## AlH2(Me-amd) adsorbed on Al/Cu-terminated η2-CuAl(001) (axes b < c < a), Me-amd: N,N'-dimethylacetamidinate
rev-vdW-DF2 results
ΔZPE_ads: 0.05 eV
adsorbate net charge from Bader charge analysis: -1.49 e
work function change upon adsorption at one adsorbate per 1.23 nm²: -0.39 eV
largest harmonic frequency of the adsorbed species: 3009 cm-1

## elementary step CH2NH2* + * → CH2NH* + H* on Mo5Si3(110) with Si termination
harmonic transition-state theory on optB88-vdW//rev-vdW-DF2 results
remark: the same calculation in rev-vdW-DF2 missed its lab check on barriers
base-10 logarithm of the forward reaction rate constant in s⁻¹ at 200 °C: 2.5
base-10 logarithm of the forward reaction rate constant in s⁻¹ at 300 °C: 4.2
base-10 logarithm of the forward reaction rate constant in s⁻¹ at 400 °C: 5.3
log10 kb (s⁻¹ per site, unit coverages) at 300 °C: -1.9

## polar orthorhombic (Pca2_1) ZrO2, Sr on 3.12% of cation sites, compensating O vacancies on 1.56% of O sites, uncompensated O vacancies on 3.12% of O sites, fully relaxed, one Zr31SrO61 special quasirandom structure (SQS), single-domain, x_1 along the long axis and x_3 along P, with P referenced to fluorite
r2SCAN+rVV10 results
remark: not checked against measurements
stiffness coefficient C11: 344 GPa
stiffness coefficient C22: 351 GPa
stiffness coefficient C33: 342 GPa
stiffness coefficient C23: 118 GPa
stiffness coefficient C13: 110 GPa
stiffness coefficient C12: 138 GPa

## dissociation of adsorbed Al(CH3)2Cl into adsorbed Al(CH3)Cl and CH3 on Al-terminated Al3Ti(110) with 8.6 preadsorbed Br atoms per nm², in-plane cell area 1.4 nm²
harmonic transition-state theory on r2SCAN+rVV10//rev-vdW-DF2 results
remark: the same calculation in rev-vdW-DF2 missed its lab check on clean surfaces' barriers; the surface itself rearranges; the layer rearranges into a lower form than its reference; the layer has a lower arrangement that the search missed; counts from the reactant's rearranged layer; the top may be too high, as its layer is in a higher form than the reactant's; may include a further rebuilding of the surface; a lower path, on which other bonds change too, may exist; only an estimate, as no saddle converged; may be too fast, as any rise to the separated fragments isn't counted
base-10 logarithm of the forward reaction rate constant in s⁻¹ at 200 °C: -33.5
base-10 logarithm of the forward reaction rate constant in s⁻¹ at 300 °C: -25.7
base-10 logarithm of the forward reaction rate constant in s⁻¹ at 400 °C: -20.2

## zinc-blende BP in F-43m, Se on P's site, in the growth that favours it most, with chemical potentials relative to the elements of -0.21 eV for Se and -0.7 eV for P
r2SCAN with HSE06 band edges + a hydrogenic model with r2SCAN's band mass results
remark: not checked against measurements
defect formation energy of the 0 charge state for EF at the valence band edge: 2.29 eV

## Al(111) with no preadsorbed species, band of the antisymmetric Mo-F stretch of F bonded to Al and Mo (mixed with the motion of the slab's own bonds; 2 modes per cell) at the reacting site after the step MoF6 → MoF5* + F*, in-plane cell area of 1.1 nm²
r2SCAN+rVV10 results
remark: such values missed their lab check in r2SCAN+rVV10; the product may have lower forms; less sure, as it couples to atoms that were held
ν̃_harm of the band's lowest-wavenumber component: 338 cm-1
harmonic vibrational frequency of the band's highest mode: 352 cm-1

## gallium(III) arsenide, Ru_Ga center, charge-state-specific ground-state geometry
r2SCAN results
remark: the spin is unsure
algebraically smallest eigenvalue of Pij, the elastic dipole tensor, in the -1 charge state with EF at the valence-band edge (positive if the crystal expands): -4.8 eV
intermediate principal value of the elastic dipole tensor (positive = expansive) for charge state -1, Fermi level at the VBM: 1.5 eV
maximum eigenvalue of the elastic dipole tensor Pij for q = -1 and EF = E_VBM (positive = expansive): 1.5 eV

## amorphous Si28B24N54C8H10 cell representing SiBCN with 8 at.% H, reaction Si-N + CH3OH → Si-OCH3 + H-N of one molecule with one Si-N bond, one site selected for a low-lying transition state and product, d(Si–N) = 1.84 Å, ∠Si–N–Si = 108° and 129° involving this bond, attacked Si with 4 N neighbors, leaving N with 3 Si
r2SCAN on r2SCAN+rVV10 geometries results
remark: not checked against measurements; the glass is a bond-switching model; this glass's gap and easiest reactions may be those of defects
ΔE(free molecule + empty glass → pre-reaction complex): -0.65 eV

## Si dangling bond back-bonded to three O atoms near the Si(001)/SiO2 interface, model 4, 3.8 Å into the amorphous SiO2 from interface 1, total charge +1, reaction: Si-H + H on an anion → bare Si + H2
HSE06 results
remark: one path at one site in one model; the bonds that change differ from those named; the reactants have a lower arrangement; this method missed its lab check
barrier for the forward reaction: 0.53 eV
total-energy change from initial to final state: -0.28 eV

## Al4Sb3As in P-43m, #215, Ti_Al center, ordered phase of the alloy
r2SCAN+rVV10 results
remark: the spin is unsure
number of unpaired electrons (q = +1): 0.0
number of unpaired electrons (q = 0): 1
number of unpaired electrons (q = -1): 2
local magnetic moment on the Ti atom in charge state 0, within its PAW sphere: 0.94 μB
local magnetic moment on the Ti atom in charge state -1, within its PAW sphere: 1.52 μB

## regular Si atom (as a self-trapping site) near the interface of SiO2 on the polar faces of 4H-SiC (model 3), 2.6 Å into the amorphous SiO2 from interface 1, the Si face, (0001), of 4H-SiC against SiO2, at a site bonded to 4 O, Fermi level at the VBM of 4H-SiC
HISS results
remark: one site in one model; not checked against measurements
E_f(q = 0) relative to the neutral as-built site: 0.00 eV
E_f(q = -1) relative to the neutral as-built site: 5.35 eV

## Si0.5Ge0.5(100), with OH on each dimer's Si and H on its Ge, on alternate sides of the row, Hf atom (in C8H25HfN4; bonded to 4 N, and to O of the surface) of reacted Hf(NMe2)4 (turned into C8H25HfN4 (with H from the slab, on O)), coverage 0.82 per nm²
r2SCAN ΔSCF on r2SCAN+rVV10 geometries results
remark: its lab check passed, but had no case like this; one random arrangement of the alloy; its calibration, in a metal, may not carry over; other products may be lower; less sure for a transition metal in a compound
Hf 4f7/2 core ionization energy (relative to the vacuum level of the surface with no adsorbate, calibrated using one experimental peak): 19.78 eV

## bare MgO(100), band of the C-H stretch of CH3 bonded to N (the 3rd highest in wavenumber of 3 such; 2 modes per cell) at the reacting site after the step SiMe3(NMe2) → SiMe3* + NMe2*, 1.4 nm² cell
rev-vdW-DF2 results
remark: not checked against measurements; the product may have lower forms
IR intensity per cell with the field normal to the surface: 57 km/mol

## bilayer of α-In2Se3-type Ga2Te3 (fourfold side down) sliding from AbBcA BaAcB to AbBcA CbBaC stacking, site order: bottom to top, uppercase = anion
optB86b-vdW results
remark: not checked against measurements; a layer's own planes slip at some shifts, so it may keep its form only by symmetry
lattice constant a (taken from the isolated layer and kept fixed): 4.109 Å

## bixbyite In2O3 in Ia-3, Si on In's site next to Ti on In's site, charge +2, C1 symmetry, local vibrational mode: the 3rd highest of 5 found about its light atoms
RPBE at r2SCAN's lattice results
remark: its lab check passed, but had no case like this
harmonic vibrational frequency: 714 cm-1

## alpha-gallia in R-3c, #167, Gd_Ga center
DD-RSH-CAM results
remark: this charge state isn't settled
nearest-neighbour distance dNN of Gd (neighbour: O), charge +2: 2.08 Å
Gd displacement from the ideal lattice site, charge state +2: 0.55 Å

## ferroelectric orthorhombic hafnium dioxide, H_i–Y_Hf pair, charge +1, C1 symmetry, atom: the defect's H, with 1 O and 2 Hf as neighbours
r2SCAN results
highest local vibrational mode (LVM) frequency with only this atom allowed to move: 3505 cm-1
Einstein wavenumber along the intermediate principal axis (all other atoms fixed): 943 cm-1
Einstein wavenumber along the softest principal axis (all other atoms fixed): 702 cm-1

## wurtzite AlN in P63mc, Li on Al's site next to Y on Al's site, charge -1, spin 1/2, about Cs symmetry, nucleus: Y with 5 N at 2.15 to 2.70 Å, part of the defect, 2.16 Å from the atom with the most spin
PBEsol on HSE06 geometries results
spin-up minus spin-down electron count in the atom's Voronoi cell: 0.019 electrons

## Y- and F-doped o-Hf0.5Zr0.5O2 (Pca2₁), Y on 3.12% of cation sites and F on 1.56% of anion sites, fully relaxed, one Zr16Hf15YO63F special quasirandom structure (SQS), single-domain, x_1 along the long axis and x_3 along P, with P referenced to fluorite
PBEsol results
remark: not checked against measurements
piezoelectric charge constant d33: -2.2 pm/V
piezoelectric charge constant d31: -2.4 pm/V
piezoelectric charge constant d32: -2.4 pm/V
piezoelectric charge constant d15: -2.8 pm/V
piezoelectric charge constant d24: 8.4 pm/V
piezoelectric strain coefficient d33,f of a laterally clamped film, along c: -3.79 pm/V

## a-InZnO (In:Zn = 1:3), O atom (bonded to 1 In and 3 Zn; 3.28 Å from the defect) at an O vacancy (charge +2; the missing O was bonded to 1 In and 3 Zn; nearest metals Zn at 2.2 Å, Zn at 2.2 Å, In at 2.6 Å, Zn at 2.6 Å and Zn at 3.5 Å)
LAK on r2SCAN geometries results
remark: such values missed their lab check; a learned potential made the glass
C_Q(¹⁷O): 2.47 MHz

## W in Pm-3n, I trapped at a vacancy, the lowest of the inequivalent W sites, I next to 14 W, including the vacancy's formation, I taken from HI with release of H2
r2SCAN results
remark: not checked against measurements
dissolution energy neglecting zero-point vibrations: 5.25 eV
zero-point-corrected energy of solution ΔE_sol: 5.27 eV

## rearranged form of bare β-Si3N4(0001), recoil ejection of Si from the surface, kick along the outward normal to the Si atom, which has 4 Si-N bonds to the surface and lies 0.61 Å below the highest atom, 1.50 nm² cell at 0 K, one trajectory after a recoil of 19.68 eV
r2SCAN molecular dynamics results
restoring force F acting on the recoiling Si atom at 43.07 fs: 2.60 eV/Å
restoring force F acting on the recoiling Si atom at 53.1 fs: 2.26 eV/Å
restoring force F acting on the recoiling Si atom at 66.2 fs: 1.78 eV/Å
restoring force F acting on the recoiling Si atom at 80.64 fs: 1.04 eV/Å
restoring force F acting on the recoiling Si atom at 100.58 fs: 0.32 eV/Å

## product complex of the gas-phase ligand exchange Rh(acac)(cod) + SiH(CH3)3 → RhH(cod) + Si(CH3)3(OC(CH3)(CHC(CH3)(O))), singlet; acac: acetylacetonate, cod: 1,5-cyclooctadiene
PBE0-D3(BJ)//ωB97X-D3(BJ) results
remark: not checked against measurements
298 K enthalpy referenced to the isolated reactants: 20.7 kJ mol⁻¹

## amorphous In-Ga-Zn-O (In:Ga:Zn = 1:4:1), Ga atom (bonded to 4 O; 2.80 Å from the defect) at interstitial H (charge -1; as H on metal; nearest metals In at 1.9 Å, In at 2.1 Å, Ga at 2.8 Å, In at 3.0 Å and Ga at 3.0 Å)
r2SCAN results
remark: not checked against measurements; a learned potential made the glass; usually not the lowest form at this charge; without the cell's charged background, about 0.2 eV higher per unit of positive charge; with the core hole its sign may differ
initial-state Ga 1s core-level binding energy shift relative to the Ga average in the defect-free film: -0.13 eV
initial-state Ga 1s core-level shift (CLS) from the same atom's binding energy in the pristine structure: -0.11 eV

## N on O's site with added H near the interface of amorphous HfO2 on amorphous InGaZn4O7, 6.7 Å into the amorphous InGaZn4O7 from interface 1
HSE06 results
remark: one site in one model; the passivant doesn't stay bonded at the defect; its depth differs with its charge; this method missed its lab check
isotropic 14N hyperfine splitting constant of the atom bearing the most spin density, in the +5 charge state: 37.3 MHz

## niobium subnitride in P-31m, #162, interstitial O diffusion, highest-D direction, (001) in-plane, exposed to H2O and H2 each at 1 bar, Henrian behavior and no compound precipitation assumed
r2SCAN+rVV10 + harmonic transition-state theory on rescaled r2SCAN geometries and vibrations results
remark: not checked against measurements; beyond the dilute limit, so only a formal value
log10 P (permeability in atoms/m/s, T = 100 °C): 3.4
log10 P (permeability in atoms/m/s, T = 400 °C): 10.9
log10 P (permeability in atoms/m/s, T = 800 °C): 14.5

## tetragonal (P42/nmc) HfO2 with Lu on 6.25% of the cation sites and compensating vacancies on 1.56% of the O sites, clamped to the polar phase's (111) plane at 0% biaxial strain, in its own lowest orientation, one quasi-random Hf30Lu2O63 cell
LDA results
remark: the same calculation in r2SCAN+rVV10 missed its lab check
average low-frequency dielectric constant at constant strain: 42.4
zero-frequency out-of-plane permittivity, strain-clamped, with the fourfold axis roughly 55° from the film normal: 32.7
lowest principal clamped static permittivity ε^S: 19.8
middle principal static relative permittivity at fixed strain: 38.5
highest principal component of the static clamped-strain permittivity: 68.9

## m-zirconium oxide, H_i–Nb_Zr pair, charge +1, spin 1/2, about C1 symmetry, nucleus: Nb with 7 O at 2.05 to 2.21 Å and 1 H at 2.34 Å, part of the defect and with the most spin
HSE06 results
remark: transition-metal guests' couplings missed their lab check; the orbital term is left out, and may be large
anisotropic hyperfine constant b of ⁹³Nb (A∥ = a + 2b): -102 MHz

## atomistic model 2 of the all-amorphous SiO2-on-InGaZnO4 stack, Ga atom (bonded to 4 O at 1.75 to 1.94 Å; 3.3 Å from the defect's centre; 4.8 Å into the amorphous InGaZnO4 from the interface) at an O vacancy with added H (charge +3; 2.4 Å into the amorphous InGaZnO4 from the interface) in a stack
HSE06 results
remark: one small model of the interface; includes a wider rearrangement of the stack; an unsure alignment; atoms move off their sites; the passivant doesn't stay bonded at the defect
Ga IAO charge (ground state): 1.07 e

## V_O near the HfO2/GaN(0001) interface, 0.8 Å into the amorphous HfO2 from interface 1, the Ga face, (0001), of GaN against HfO2, total charge +2, reaction: H in the O vacancy + H on a nearby anion → the vacancy + H2
r2SCAN + harmonic transition-state theory results
remark: one path at one site in one model; may include a change elsewhere in the stack; the reactants have a lower arrangement; only H's modes are counted; no tunnelling; not checked against measurements
forward-rate isotope ratio, H over D, at T = 125 °C: 3.3
forward-rate isotope ratio, H over D, at T = 400 °C: 2.2

## BAs (F-43m) with 6.25% of the As atoms replaced by Si (2.3×10²¹ cm⁻³), neutral dopants in a periodic supercell, undoped r2SCAN lattice parameters, without SOC
TASK on r2SCAN geometries results
remark: not checked against measurements; the Fermi level is uncertain
height of the valence-band maximum (VBM) above the Fermi energy: 0.627 eV
EC − EF: 2.114 eV

## In at the coincidence interface of Cu(111) with N-terminated wurtzite AlN(000-1), one solute atom per 0.72 nm², matched at 13:9 surface cells, rotated by 13.9°, AlN strained by -2.2% and -2.2%
r2SCAN results
remark: not checked against measurements; an idealized interface, with no sites tried inside the AlN; the cell's two interfaces act on each other across the thin layer; the fracture surfaces are metastable; the conductor would break within itself first
E_seg,FS (solute, bulk Cu substitutional site to Cu fracture surface, negative if bound): -1.44 eV